Calculations on perovskite-type BaTiO3 with 1 Ca on the Ti sublattice and 1 vacancy on the O sublattice per 8 formula units (most favorable arrangement found, cell and ions relaxed, space group P1, referred to pseudo-cubic axes a ≤ b ≤ c) with GGA-PBEsol (remark: not checked against measurements; a lower form of the perovskite cell exists; functionals give different space groups; includes local shifts around the defects) yield an average polar displacement of Ti along a of 0.011 Å, an average b-axis polar displacement of titanium atoms of 0.065 Å and a mean Ti polar displacement ⟨uc⟩ of 0.060 Å.

With GGA-PBEsol, we obtain for TiO2:Ce (rutile, 2 Ce_Ti in 8 f.u.) (one quasi-random supercell, fully relaxed lattice, P1 symmetry, parent rutile axes a ≤ b) (remark: not checked against measurements; the rutile cell is partly reconstructed; undoped rutile TiO2 comes out much too soft; includes local shifts around the defects) an average polar displacement of Ti along a of 0.086 Å, an average b-axis polar displacement of titanium atoms of 0.052 Å and a mean Ti polar displacement ⟨uc⟩ of 0.020 Å.

Calculations on a (111) superlattice of perovskite SrTiO3 and CaZrO3 (1 and 1 cation planes in turn, stress-free, space group Pc, pseudocubic axes a ≤ b ≤ c) with r²SCAN+rVV10 (remark: not checked against measurements; omits the quantum motion that keeps real SrTiO3 non-polar) yield an average polar displacement of Ti along a of 0.003 Å, an average b-axis polar displacement of titanium atoms of 0.009 Å and a mean Ti polar displacement ⟨uc⟩ of 0.009 Å.

Calculations on perovskite SrTiO3 with 1 Ba for Sr in 4 formula units ((001) film at +3% biaxial strain, space group Pmm2, pseudocubic axes a ≤ b) with r²SCAN+rVV10 (remark: not checked against measurements; for one orientation of the dopants; its symmetry isn't settled; omits the quantum motion that keeps real SrTiO3 non-polar; includes local shifts around the defects) yield an average polar displacement of Ti along a of 0.153 Å, an average b-axis polar displacement of titanium atoms of 0.153 Å and a mean Ti polar displacement ⟨uc⟩ of 0.000 Å.

With r²SCAN+rVV10, we obtain for SrTiO3 crystallized in a perovskite lattice ((001)-oriented film under -2% biaxial strain, space group I4cm, pseudocubic setting with a ≤ b) (remark: not checked against measurements; omits the quantum motion that keeps real SrTiO3 non-polar) an average polar displacement of Ti along a of 0.000 Å, an average b-axis polar displacement of titanium atoms of 0.000 Å and a mean Ti polar displacement ⟨uc⟩ of 0.109 Å.

Calculations on perovskite SrTiO3 ((001) film clamped to the lattice of LaNiO3, space group I4cm, pseudocubic axes a ≤ b) with GGA-PBEsol (remark: not checked against measurements; omits the quantum motion that keeps real SrTiO3 non-polar) yield an average polar displacement of Ti along a of 0.000 Å, an average b-axis polar displacement of titanium atoms of 0.000 Å and a mean Ti polar displacement ⟨uc⟩ of 0.129 Å.

Calculations on a perovskite cell of 4 SrTiO3 units with 3 of its strontium atoms replaced by barium (lowest arrangement found, (111) film at -2% biaxial strain, space group Pm, pseudocubic axes a ≤ b ≤ c) with GGA-PBEsol (remark: not checked against measurements; functionals disagree on how polar it is; for one orientation of the dopants; omits the quantum motion that keeps real SrTiO3 non-polar; includes local shifts around the defects) yield an average polar displacement of Ti along a of 0.067 Å, an average b-axis polar displacement of titanium atoms of 0.071 Å and a mean Ti polar displacement ⟨uc⟩ of 0.071 Å.

With GGA-PBEsol, we obtain for a TiO2/SnO2 superlattice (rutile phase, (100) stacking) (1 and 1 cation planes in turn, stress-free, space group Cmm2, the ideal rutile cell's axes) (remark: not checked against measurements; undoped rutile TiO2 comes out much too soft) an average polar displacement of Ti along a of 0.000 Å, an average b-axis polar displacement of titanium atoms of 0.000 Å, a mean Ti polar displacement ⟨uc⟩ of 0.140 Å and an ionic polarisation using formal charges of 13.5 μC/cm2.

With GGA-PBEsol, we obtain for perovskite SrTiO3 with 1 Ti for Sr and 1 Sr vacancy in 4 formula units (lowest arrangement found, stress-free, space group P1, pseudocubic axes a ≤ b ≤ c) (remark: not checked against measurements; omits the quantum motion that keeps real SrTiO3 non-polar; includes local shifts around the defects) an average polar displacement of Ti along a of 0.121 Å, an average b-axis polar displacement of titanium atoms of 0.089 Å, a mean Ti polar displacement ⟨uc⟩ of 0.503 Å and an ionic polarisation using formal charges of 76.9 μC/cm2.

With LDA, we obtain for perovskite SrTiO3 with 1 Sc for Ti and 1 Ta for Ti in 4 formula units (lowest arrangement found, stress-free, space group P1, pseudocubic axes a ≤ b ≤ c) (remark: not checked against measurements; functionals disagree on how polar it is; omits the quantum motion that keeps real SrTiO3 non-polar; includes local shifts around the defects) an average polar displacement of Ti along a of 0.036 Å, an average b-axis polar displacement of titanium atoms of 0.030 Å and a mean Ti polar displacement ⟨uc⟩ of 0.002 Å.

Calculations on a perovskite cell of 8 SrTiO3 units with 4 of its strontium atoms replaced by calcium (one special quasirandom structure, (110) film biaxially strained by 0%, Pm phase, pseudocubic a ≤ b) with GGA-PBEsol (remark: not checked against measurements; the perovskite cell's tilts and polarity may come from its cation order; for one orientation of the dopants; omits the quantum motion that keeps real SrTiO3 non-polar; includes local shifts around the defects) yield an average polar displacement of Ti along a of 0.003 Å, an average b-axis polar displacement of titanium atoms of 0.156 Å and a mean Ti polar displacement ⟨uc⟩ of 0.000 Å.

With r²SCAN+rVV10, we obtain for a perovskite cell of 8 SrTiO3 units with 6 of its strontium atoms replaced by barium (SG Cm, 1 SQS, stress = 0, pseudocubic a ≤ b ≤ c) (remark: not checked against measurements; omits the quantum motion that keeps real SrTiO3 non-polar; includes local shifts around the defects) an average polar displacement of Ti along a of 0.086 Å, an average b-axis polar displacement of titanium atoms of 0.095 Å and a mean Ti polar displacement ⟨uc⟩ of 0.095 Å.

Calculations on RP-phase Sr4Ti3O10 ((001) film at +3% biaxial strain, space group Aea2, the ideal Ruddlesden-Popper cell's axes a ≤ b) with r²SCAN+rVV10 (remark: not checked against measurements; the Ruddlesden-Popper cell can't hold tilts that may lower it) yield an average polar displacement of Ti along a of 0.121 Å, an average b-axis polar displacement of titanium atoms of 0.121 Å and a mean Ti polar displacement ⟨uc⟩ of 0.000 Å.

With r²SCAN+rVV10, we obtain for anatase TiO2 with 1 Be for Ti and 2 interstitial H in 16 formula units (lowest arrangement found, stress-free, space group P1, the ideal anatase cell's axes a ≤ b) (remark: not checked against measurements; includes local shifts around the defects) an average polar displacement of Ti along a of 0.002 Å, an average b-axis polar displacement of titanium atoms of 0.013 Å, a mean Ti polar displacement ⟨uc⟩ of 0.007 Å and an ionic polarisation using formal charges of 7.1 μC/cm2.

Calculations on Mg-substituted rutile TiO2 (8-f.u. supercell, 1 Mg_Ti, 1 oxygen vacancy) ((101) film strained to lattice-match MoO2, minimum-energy configuration among those sampled, P1 space group, ideal rutile coordinate system) with LDA (remark: not checked against measurements; for one orientation of the dopants; undoped rutile TiO2 comes out much too soft; includes local shifts around the defects) yield an average polar displacement of Ti along a of 0.017 Å, an average b-axis polar displacement of titanium atoms of 0.006 Å and a mean Ti polar displacement ⟨uc⟩ of 0.095 Å.

With GGA-PBEsol, we obtain for perovskite SrTiO3 with 1 La for Sr and 1 Al for Ti in 4 formula units (lowest arrangement found, (001) film at -2% biaxial strain, space group P2, pseudocubic axes a ≤ b) (remark: not checked against measurements; for one orientation of the dopants; omits the quantum motion that keeps real SrTiO3 non-polar; includes local shifts around the defects) an average polar displacement of Ti along a of 0.000 Å, an average b-axis polar displacement of titanium atoms of 0.000 Å, a mean Ti polar displacement ⟨uc⟩ of 0.006 Å and an ionic polarisation using formal charges of 0.4 μC/cm2.

With r²SCAN+rVV10, we obtain for anatase TiO2 with 2 La for Ti and 1 W for Ti in 8 formula units (lowest arrangement found, stress-free, space group P1, the ideal anatase cell's axes a ≤ b) (remark: not checked against measurements; the anatase cell is probably only metastable; the anatase cell is partly reconstructed; includes local shifts around the defects) an average polar displacement of Ti along a of 0.012 Å, an average b-axis polar displacement of titanium atoms of 0.186 Å, a mean Ti polar displacement ⟨uc⟩ of 0.053 Å and an ionic polarisation using formal charges of 9.6 μC/cm2.

With r²SCAN+rVV10, we obtain for perovskite-type CaTiO3 with 2 Y on the Ti sublattice and 1 vacancy on the O sublattice per 8 formula units (most favorable arrangement found, cell and ions relaxed, space group P1, referred to pseudo-cubic axes a ≤ b ≤ c) (remark: not checked against measurements; includes local shifts around the defects) an average polar displacement of Ti along a of 0.025 Å, an average b-axis polar displacement of titanium atoms of 0.092 Å and a mean Ti polar displacement ⟨uc⟩ of 0.094 Å.

Calculations on perovskite SrTiO3 ((110) film clamped to the lattice of BaSnO3, space group Cc, pseudocubic axes a ≤ b) with GGA-PBEsol (remark: not checked against measurements; omits the quantum motion that keeps real SrTiO3 non-polar) yield an average polar displacement of Ti along a of 0.135 Å, an average b-axis polar displacement of titanium atoms of 0.135 Å and a mean Ti polar displacement ⟨uc⟩ of 0.200 Å.

Calculations on rutile-structured TiO2 with 2 gallium substituted for titanium and 2 interstitially incorporated hydrogen per 8 formula units (lowest in energy of the arrangements tried, relaxed to σij = 0, P1 space group, indexed on the ideal rutile cell with a ≤ b) with GGA-PBEsol (remark: not checked against measurements; undoped rutile TiO2 comes out much too soft; includes local shifts around the defects) yield an average polar displacement of Ti along a of 0.046 Å, an average b-axis polar displacement of titanium atoms of 0.025 Å, a mean Ti polar displacement ⟨uc⟩ of 0.037 Å and an ionic polarisation using formal charges of 7.7 μC/cm2.

Calculations on an anatase TiO2 supercell of 8 formula units with 1 O replaced by N and 1 H added interstitially (configuration: lowest energy found, stress: zero, space group: Cm, axes: ideal anatase with a ≤ b) with LDA (remark: not checked against measurements; includes local shifts around the defects) yield an average polar displacement of Ti along a of 0.018 Å, an average b-axis polar displacement of titanium atoms of 0.000 Å, a mean Ti polar displacement ⟨uc⟩ of 0.004 Å and an ionic polarisation using formal charges of 3.2 μC/cm2.

With GGA-PBEsol, we obtain for Al/Mo co-substituted rutile TiO2 (2 Al and 1 Mo per 8 f.u., each replacing one Ti) (most stable configuration found, fully relaxed cell, orthorhombic Imm2, parent rutile axes with a ≤ b) (remark: not checked against measurements; undoped rutile TiO2 comes out much too soft; includes local shifts around the defects) an average polar displacement of Ti along a of 0.017 Å, an average b-axis polar displacement of titanium atoms of 0.017 Å and a mean Ti polar displacement ⟨uc⟩ of 0.000 Å.

Calculations on rutile-structured TiO2 with 1 aluminum substituted for titanium and 1 interstitially incorporated hydrogen per 8 formula units (lowest-energy config. found, film: (110), biaxial strain: +2%, SG P1, axes: ideal rutile with a ≤ b) with r²SCAN+rVV10 (remark: not checked against measurements; undoped rutile TiO2 comes out much too soft; includes local shifts around the defects) yield an average polar displacement of Ti along a of 0.045 Å, an average b-axis polar displacement of titanium atoms of 0.044 Å and a mean Ti polar displacement ⟨uc⟩ of 0.074 Å.

Calculations on TiO2 (anatase, 8 f.u.) with Ti partially replaced by 1 Al and 1 P (relaxed to zero stress, lowest-energy configuration sampled, SG P1, axes as in ideal anatase, a ≤ b) with r²SCAN+rVV10 (remark: not checked against measurements; includes local shifts around the defects) yield an average polar displacement of Ti along a of 0.044 Å, an average b-axis polar displacement of titanium atoms of 0.014 Å and a mean Ti polar displacement ⟨uc⟩ of 0.005 Å.

With GGA-PBEsol, we obtain for TiO2:Zr (rutile, 1 Zr_Ti in 8 f.u.) (epitaxial (110) film fully strained on a RuO2 substrate, P1 phase, parent rutile axes a ≤ b) (remark: not checked against measurements; functionals give different space groups; for one orientation of the dopants; undoped rutile TiO2 comes out much too soft; includes local shifts around the defects) an average polar displacement of Ti along a of 0.027 Å, an average b-axis polar displacement of titanium atoms of 0.017 Å and a mean Ti polar displacement ⟨uc⟩ of 0.026 Å.

With LDA, we obtain for a perovskite cell of 4 SrTiO3 units with 1 of its titanium atoms replaced by zirconium (epitaxial (001) film, +1% in-plane biaxial strain, P1 symmetry, axes apc ≤ bpc) (remark: not checked against measurements; for one orientation of the dopants; omits the quantum motion that keeps real SrTiO3 non-polar; includes local shifts around the defects) an average polar displacement of Ti along a of 0.082 Å, an average b-axis polar displacement of titanium atoms of 0.081 Å and a mean Ti polar displacement ⟨uc⟩ of 0.061 Å.

Calculations on perovskite-type CaTiO3 with 2 Sc on the Ti sublattice and 1 vacancy on the O sublattice per 8 formula units (most favorable arrangement found, cell and ions relaxed, space group P1, referred to pseudo-cubic axes a ≤ b ≤ c) with LDA (remark: not checked against measurements; includes local shifts around the defects) yield an average polar displacement of Ti along a of 0.031 Å, an average b-axis polar displacement of titanium atoms of 0.027 Å and a mean Ti polar displacement ⟨uc⟩ of 0.056 Å.

With r²SCAN+rVV10, we obtain for TiO2 (anatase, 8 f.u.) with W on 1 of the Ti sites and N on 2 of the O sites (configuration: lowest energy found, stress: zero, space group: Cm, axes: ideal anatase with a ≤ b) (remark: not checked against measurements; includes local shifts around the defects) an average polar displacement of Ti along a of 0.000 Å, an average b-axis polar displacement of titanium atoms of 0.009 Å, a mean Ti polar displacement ⟨uc⟩ of 0.001 Å and an ionic polarisation using formal charges of 8.3 μC/cm2.

Calculations on TiO2 (anatase, 8 f.u.) with Ti partially replaced by 1 Nd and 1 Ta (relaxed to zero stress, lowest-energy configuration sampled, SG P1, axes as in ideal anatase, a ≤ b) with r²SCAN+rVV10 (remark: not checked against measurements; includes local shifts around the defects) yield an average polar displacement of Ti along a of 0.026 Å, an average b-axis polar displacement of titanium atoms of 0.003 Å and a mean Ti polar displacement ⟨uc⟩ of 0.075 Å.

Calculations on perovskite BaTiO3 ((111) film at 0% biaxial strain, space group Cm, pseudocubic axes a ≤ b ≤ c) with r²SCAN+rVV10 (remark: not checked against measurements; functionals give different space groups) yield an average polar displacement of Ti along a of 0.094 Å, an average b-axis polar displacement of titanium atoms of 0.112 Å and a mean Ti polar displacement ⟨uc⟩ of 0.112 Å.

With LDA, we obtain for Ruddlesden-Popper Ca3Ti2O7 ((001) film at -2% biaxial strain, space group Cmc21, the ideal Ruddlesden-Popper cell's axes a ≤ b) (remark: not checked against measurements) an average polar displacement of Ti along a of 0.016 Å, an average b-axis polar displacement of titanium atoms of 0.016 Å and a mean Ti polar displacement ⟨uc⟩ of 0.000 Å.

Calculations on Bi-substituted rutile TiO2 (16-f.u. supercell, 2 Bi_Ti, 1 oxygen vacancy) (minimum-energy configuration among those examined, no residual stress, sp. gr. Cm, rutile parent-cell axes (a ≤ b)) with LDA (remark: not checked against measurements; the rutile cell can't hold a distortion that may lower it; undoped rutile TiO2 comes out much too soft; includes local shifts around the defects) yield an average polar displacement of Ti along a of 0.018 Å, an average b-axis polar displacement of titanium atoms of 0.018 Å and a mean Ti polar displacement ⟨uc⟩ of 0.013 Å.